First-principles data

| formula | symmetry | case | method | remark | result |
|---|---|---|---|---|---|
| tetragonal GaFe7 | I4/mmm | - | BLYP | - | electronic DOS in a window of about ±0.2 eV centered on the Fermi energy 1.095 states/eV per atom; spin polarisation of the electronic states near the Fermi level -1.07 %; largest single-site spin moment (m_max) 2.263 μB |
| orthorhombic In2AgNi2Pd | Cmmm | - | HSE | - | electronic DOS in a window of about ±0.2 eV centered on the Fermi energy 0.309 states/eV per atom |
| tetragonal CuNpSbO | P4/nmm | shear strain of +3.6% between the [110] and [001] directions | r²SCAN | - | electronic DOS in a window of about ±0.2 eV centered on the Fermi energy 0.742 states/eV per atom; spin polarisation of the electronic states near the Fermi level 74.09 %; largest single-site spin moment (m_max) 3.467 μB |
| rhombohedral Ni2Se3 | R-3 | -1% (0001) biaxial strain | optB86b-vdW | - | electronic DOS in a window of about ±0.2 eV centered on the Fermi energy 0.613 states/eV per atom |
| rhombohedral Bi3S4 | R-3m | - | r2SCAN+rVV10+SOC | - | electronic DOS in a window of about ±0.2 eV centered on the Fermi energy 0.343 states/eV per atom |
| MoMn3Se4 | P-43m | - | SOGGA | doubtful | electronic DOS in a window of about ±0.2 eV centered on the Fermi energy 0.651 states/eV per atom; spin polarisation of the electronic states near the Fermi level 61.03 %; largest single-site spin moment (m_max) 3.187 μB |
| IrB | Cmcm | +3% biaxial strain in the (010) plane, other dimensions held | GGA-PBEsol | - | electronic DOS in a window of about ±0.2 eV centered on the Fermi energy 0.115 states/eV per atom; ΔE vs. the undeformed cell 38.03 meV/atom; average of the two in-plane principal stresses (tension taken as positive) 17.30 GPa |
| orthorhombic ordered ZrS1.5Se0.5 | Fmm2 | external pressure of 16 GPa | HSE06+D3(BJ) | - | electronic DOS in a window of about ±0.2 eV centered on the Fermi energy 0.253 states/eV per atom |